Formula, Case, Theory, Result
gaseous InF3(NCMe), name: (acetonitrile)trifluoroindium, ωB97M-V//ωB97X-D3(BJ), F 2p character of the vertically ionized orbital 96 %; RMS radius of the orbital vacated by vertical ionization 2.0 angstrom
gaseous CHF2CHF2, "name: 1,1,2,2-tetrafluoroethane", ωB97M-V//ωB97X-D3(BJ), F 2p character of the vertically ionized orbital 53 %; C 2p character of the vertically ionized orbital 27 %; H 1s character of the vertically ionized orbital 15 %; RMS radius of the orbital vacated by vertical ionization 1.6 angstrom
gaseous BF3(NH3), name: amminetrifluoroboron, ωB97M-V//ωB97X-D3(BJ), F 2p character of the vertically ionized orbital 68 %; N 2p character of the vertically ionized orbital 27 %; RMS radius of the orbital vacated by vertical ionization 1.6 angstrom
gaseous [InF3]2, name: indium trifluoride dimer, ωB97M-V//ωB97X-D3(BJ), F 2p character of the vertically ionized orbital 97 %; RMS radius of the orbital vacated by vertical ionization 2.8 angstrom
gaseous AsF3, name: arsenic trifluoride, ωB97M-V//ωB97X-D3(BJ), F 2p character of the vertically ionized orbital 49 %; As 4s character of the vertically ionized orbital 28 %; As 4p character of the vertically ionized orbital 20 %; RMS radius of the orbital vacated by vertical ionization 1.6 angstrom
gaseous FeF3, name: iron trifluoride, ωB97M-V//ωB97X-D3(BJ), F 2p character of the vertically ionized orbital 66 %; Fe 3d character of the vertically ionized orbital 32 %; RMS radius of the orbital vacated by vertical ionization 1.5 angstrom